We ran r²SCAN on beta-barium orthotitanate and found that its cohesive energy E_coh is 6.16 eV per atom.